Calculated properties

Within DFT-LDA, BaSrCuO3 in Imm2 (-2.25% biaxial strain in the (001) plane) is found to have a calculated band gap of 0.00 eV.

Within DFT (PBEsol), monoclinic TiK4CO6 in C2 (remark: doubtful) is found to have a hole eff. mass (directional harmonic avg.) of 2.543 m_e.

rhombohedral ordered TaS0.5Se1.5 in R3m was studied in PET-OMAD-S (machine-learned potential) (remark: doubtful: it includes the strain energy of another functional's geometry), where its relative energy vs. Pm ordering equals -1.113 meV per atom.

Within MACE-MPA-0 (machine-learned potential), ScBAs2 in Cm is found to have a lowest zone-centre optic mode frequency (negative when imaginary) of 56.84 1/cm.

Within PET-OMat-S (machine-learned potential), In3Ga4P7 in R3m is found to have a cell volume per atom of 23.2 Å^3/atom.

Within r2SCAN meta-GGA, L12 Pd3Pt in Pm-3m is found to have a cell volume per atom of 15.0 Å^3/atom.

Fe6Co6PtNi in P4mm (+3% uniaxial strain along [100]) was studied in DFT (PBE), where its cell volume per atom equals 11.9 Å^3/atom.

Bi2Te2Se in R-3m (-3% biaxial strain in the (0001) plane) was studied in PBE+D3(BJ), where its cell volume per atom equals 30.8 Å^3/atom.

Within HSE06@PBE, a 2D form of Hf3Se5S is found to have a calculated smallest direct gap of 2.458 eV.

stannite-type SnCdCu2Te4 was studied in HSE06 hybrid DFT, where its calculated smallest direct gap equals 0.622 eV.

trigonal ordered W0.75Mo0.25N in P3m1 was studied in WC, where its DOS within ~0.2 eV of EF equals 0.658 states/eV per atom.

Within PET-MAD-S 1.6 (machine-learned potential), a 2D form of ReWO6 (both in-plane lattice constants changed by +4.8%) is found to have an energy relative to the unstrained structure of 72.89 meV per atom and a mean in-plane stress (σxx + σyy)/2 (negative in compression) of 13.11 N/m.

Within rev-vdW-DF2, orthorhombic CrBiS2Br2 in Pmm2 is found to have a DOS within ~0.2 eV of EF of 0.245 states/eV per atom, a spin polarization near EF of 99.96 % and a largest single-site spin moment (m_max) of 2.977 Bohr magnetons.

cubic Ga4ZnMgO8 in F-43m was studied in PET-OMat-S (machine-learned potential), where its cell volume per atom equals 10.8 Å^3/atom.

tetragonal Al5Ta3 in P4/mmm was studied in PET-OMAD-S (machine-learned potential), where its cell volume per atom equals 16.0 Å^3/atom.

monoclinic scandium tantalate in P2/c (under 10 GPa pressure) was studied in DFT-LDA, where its density equals 7.512 g/cm³, its mean nearest-neighbour distance equals 1.923 Å and its shortest Ta–X distance (X any atom) equals 1.872 Å.

Within r2SCAN meta-GGA, MgCdIn4S8 in F-43m is found to have an E_form of -0.93 eV per atom.

Within DFT (PBE), orthorhombic AlNiNb in Amm2 is found to have a magnetic moment of 0.00 μ_B/atom.

tetragonal CrBaSb2 in I4/mmm (under 6 GPa pressure) was studied in WC, where its DOS within ~0.2 eV of EF equals 0.654 states/eV per atom and its largest single-site spin moment (m_max) equals 3.247 Bohr magnetons.

CoNiAl2 in P4/mmm was studied in LDA (VWN), where its DOS within ~0.2 eV of EF equals 0.656 states/eV per atom, its ⟨vF⟩ equals 3.510 10⁵ m/s, its spin polarization near EF equals 4.65 % and its largest single-site spin moment (m_max) equals 0.181 Bohr magnetons.

Within DFT (PBEsol), Zn5S4Se in R3m (-0.5% uniaxial strain along [1-100]) is found to have a hole eff. mass (directional harmonic avg.) of 0.387 m_e, an energy relative to the unstrained structure of 0.172 meV per atom and a tension-positive uniaxial stress of -0.381 GPa.

tetragonal Hf2SrBaO6 in P4/mmm (+2% axial strain in the [110] direction) was studied in DFT (PBE), where its cell volume per atom equals 14.6 Å^3/atom.

Within DFT (PBE), trigonal Co3IrRu3 in P3m1 (-1% axial strain in the [0001] direction) is found to have an a-axis lattice constant of 2.678 Å, a c lattice constant of 28.73 Å, a density of 12.51 g/cm³, a mean nearest-neighbour distance of 2.538 Å, a shortest Ru–X distance (X in the first shell) of 2.526 Å and a largest Ru–ligand distance in the first coordination shell of 2.678 Å.

Within MACE-MPA-0 (machine-learned potential), trigonal Cd6S5Te in P3m1 is found to have a cell volume per atom of 27.9 Å^3/atom.